First-principles data

Ti2CrZn [P4/mmm], (110) surface, 4.3 Å film by TM -> density of states within about 0.2 eV of the Fermi level 1.103 states/eV per atom
CdZn5O6 [P31m, trigonal], neutral antisite Cd on the Zn sublattice (site 1 of 2), 36-atom cell, from the pure elements by vdW-DF-cx (remark: doubtful: it includes the strain energy of another functional's geometry) -> formation energy 1.34 eV
PtPd4Cu4(001) [I4/mmm, tetragonal], 7.4 Å film by HSEsol -> work function 5.04 eV
orthorhombic Sb2Se3 [Pnma, orthorhombic] by r2SCAN+rVV10 (remark: doubtful: it includes the strain energy of another functional's geometry) -> formation energy -0.29 eV/atom [measured: formation enthalpy -127.7 kJ/mol, or -0.2647 eV/atom (298 K)]
Cu2InO4 [I41/a, tetragonal], neutral antisite In on the Cu sublattice, 28-atom cell, from the pure elements by LDA (remark: doubtful: it includes the strain energy of another functional's geometry) -> formation energy -0.95 eV
wurtz-stannite Cu2ZnSiS4 by LDA (remark: doubtful: it includes the strain energy of another functional's geometry) -> formation energy -0.69 eV/atom
YLuBiSbO8 [C2, monoclinic] by LDA (remark: doubtful: it includes the strain energy of another functional's geometry) -> formation energy -2.54 eV/atom
KMg4Bi3 [P4/mmm], neutral Bi vacancy (4-fold site), 32-atom cell by DD-r2SCANH -> net spin moment of the cell 1 μB, largest spin moment on one atom 0.018 μB
HfAg3S4 [P-43m, cubic], neutral Hf monovacancy, 32-atom cell by vdW-DF2 -> density of states within about 0.4 eV of the Fermi level 0.731 states/eV per atom
Ba2MgAu6Si [R-3m, rhombohedral] by PBEsol (remark: without LO-TO splitting) -> highest zone-center phonon 366 cm-1
RuRh2Pt [P4mm, tetragonal] by LDA -> density of states within about 0.2 eV of the Fermi level 1.192 states/eV per atom, mean Fermi velocity 4.325 10⁵ m/s
Rb3FeO3 [C2/m, monoclinic] by DD-r2SCANH -> calculated widest gap near the Fermi level 4.772 eV, calculated gap between filled and empty levels 4.772 eV, largest spin moment on one atom 3.959 μB
ScAl2 [P6/mmm], (11-20) surface, 13.4 Å film by r2SCAN -> surface energy 1.36 J/m2
FePd4 [I4/m] by PBEsol -> magnetic moment 0.89 μB/atom
MgSnBi2 [I-42d], (110) surface, 7.1 Å film by PBEsol -> ionization potential 4.41 eV
Ti3MoN2 [C2/m, monoclinic] by r2SCAN -> lattice constant a 9.492 Å, lattice constant b 4.258 Å, lattice constant c 8.155 Å, density 5.998 g/cm³, mean distance to the nearest neighbour 2.042 Å, β of the conventional cell 116.0 °
pyrite-type PbO2 [Pa-3], Mn substituting for Pb, 1 in 8 by r2SCAN -> net spin moment of the cell 3 μB, largest spin moment on one atom 2.744 μB
Ni2SnTe2 [P63/mmc], sheet, 3 layers by rev-vdW-DF2 -> density of states within about 0.2 eV of the Fermi level 0.627 states/eV per atom
Ti3ZrO [Pm-3m, cubic] by AM05 -> density of states within about 0.4 eV of the Fermi level 0.942 states/eV per atom
NbMo5 [C2/m, monoclinic] by PBEsol -> lowest optical phonon at the zone centre (negative if imaginary) 169.5 cm⁻¹
Cu2GeS3 [Imm2], (010) surface, 11.0 Å film by r2SCAN -> ionization potential 4.77 eV
MgGaAlO4 [Cm, monoclinic], Zn dopant on an Al site (6-fold site), 1 in 8 by r2SCAN -> net spin moment of the cell 1 μB, largest spin moment on one atom 0.249 μB
Ti2Ir2Co2GaAl [P-4m2, tetragonal] by PBEsol+DMFT -> largest lasting moment of a d shell in the paramagnet 0.690 μB, largest instantaneous moment of a d shell 1.545 μB
CsRb2MgBr5(100) [Immm, orthorhombic], 10.5 Å film by HISS (remark: doubtful: it includes the strain energy of another functional's geometry) -> surface energy 0.15 J/m2
SrAs2S6 [P-31m, trigonal] by r2SCAN -> volume 23.6 Å³/atom
KZrSe2F [P21/m], (010) surface, 5.7 Å film by HSE06 -> calculated band gap 1.58 eV
HgGa2Se3Te [P1] by PBEsol -> calculated widest gap near the Fermi level 0.765 eV, calculated gap between filled and empty levels 0.765 eV
RuSnSe(001) [P21/c, monoclinic], 8.8 Å film by PBEsol -> work function 4.60 eV
Cs2SnPbSe6 [P1] by r2SCAN -> hole mass (harmonic mean over directions) 1.850 m_e
Mg2Pd5Al(100) [Pbam, orthorhombic], 5.4 Å film by r2SCAN+SOC (remark: doubtful: it includes the strain energy of another functional's geometry) -> surface energy 1.63 J/m2
BaV2CoO8 [P-3, trigonal] by r2SCAN -> formation energy -2.28 eV/atom
InS [Pnnm, orthorhombic], Te dopant on an In site, 25% Te by r2SCAN+SOC -> calculated gap between filled and empty levels 0.000 eV